Formula, Symmetry, System, Functional, Result
CdAlSbTe (010), "Pmn21, orthorhombic", against: Si, "HSE06, as a correction to r2SCAN+rVV10", HSE06 ionization potential 5.20 eV; EA (HSE06) 3.36 eV
Cd5OS4 (100), "I-4m2, tetragonal", -, "HSE06, as a correction to r2SCAN+rVV10", HSE06 ionization potential 6.61 eV; depth of the HSE06 conduction band edge below the vacuum level at the most stable surface 4.79 eV
AlAsO4, I-4, (100) surface, "HSE06, as a correction to r2SCAN+rVV10", HSE06 ionization potential 11.47 eV; depth of the HSE06 conduction band edge below the vacuum level at the most stable surface 4.83 eV
SrSnO2 (001), "Pmmn, orthorhombic", -, "HSE06, as a correction to r2SCAN+rVV10", HSE06 ionization potential 5.73 eV; EA (HSE06) 3.96 eV